Calculations on one impact of a neutral 35 eV Ar atom on bare Ru(0001) (incident along the normal, on a line that passes 0.77 Å from Ru at the top and 1.30 Å from Ru 2.0 Å below the top, slab at 0 K, depths below the host's highest atom, negative above it) with r²SCAN molecular dynamics (remark: one trajectory, not a mean) yield a kinetic energy of the target slab 29.5 fs into the simulation of 11.86 eV, a kinetic energy of the target slab 38.6 fs into the simulation of 12.12 eV, a kinetic energy of the target slab 56.1 fs into the simulation of 12.09 eV, a kinetic energy of the target slab 64 fs into the simulation of 10.88 eV, a kinetic energy of the target slab 71.7 fs into the simulation of 8.59 eV and a kinetic energy of the target slab 87.1 fs into the simulation of 8.06 eV.